First-principles data

Crystal, System, Method, Ta–N separation for the bond that undergoes scission in the reaction [Å], Mayer bond order of the Ta–N bond broken in the reaction, Si–Cl separation for the bond that undergoes scission in the reaction [Å], Mayer bond order of the Si–Cl bond broken in the reaction, Distance between the Ta and Cl atoms that become bonded in the reaction [Å], Mayer bond order (MBO) of the Ta–Cl bond created during the reaction
transition state of the gas-phase ligand exchange Ta(N(CH3)2)5 + SiH2Cl2 → Ta(N(CH3)2)4Cl + SiH2ClN(CH3)2, "S = 0 pathway, step 1 of 2", ωB97X-D3(BJ), 2.13, 0.76, 2.06, 1.03, 3.07, 0.23